* am-InGaZnO$_{4}$, O atom (bonded to 1 In and 2 Ga; 2.62 Å from the defect) at interstitial H (charge -1; as H on metal; nearest metals Zn at 1.6 Å, In at 2.1 Å, Zn at 2.8 Å, In at 3.0 Å and Ga at 3.3 Å): r2SCAN (remark: not checked against measurements; a learned potential made the glass; usually not the lowest form at this charge; without the cell's charged background, about 0.2 eV higher per unit of positive charge; with the core hole its sign may differ) O 1s XPS binding energy shift (initial-state approximation) referenced to the mean of all O sites in the defect-free film -0.03 eV, initial-state O 1s core-level shift (CLS) from the same atom's binding energy in the pristine structure -0.04 eV